First-principles data

With self-consistent phonons (a learned potential corrected by r2SCAN, on DFT's structure as the potential relaxed it when warm), we obtain for Ga4SbAs2P (I-42m, No. 121) (temperature: 300) a lowest static phonon frequency in the supercell at 300 K (SCPH, r2SCAN-corrected potential) of 43 1/cm, a lowest cell-doubling ω_static (SCPH, 300 K, r2SCAN-corrected MLP) of 60 1/cm, a static SCPH frequency of the lowest zone-center optical mode at 300 K using an r2SCAN-corrected MLIP of 76 1/cm, a lowest optical phonon frequency at q = 0 in the static limit, if the mode is polar, at 300 K from SCPH with a machine-learned potential corrected to r2SCAN of 76 1/cm, a SCPH anharmonicity parameter σ at T = 300 K with an interatomic potential corrected to the r2SCAN level of 0.18 and a SCPH atomic volume at 300 K using an r2SCAN-corrected potential of 23.63 Å3/atom.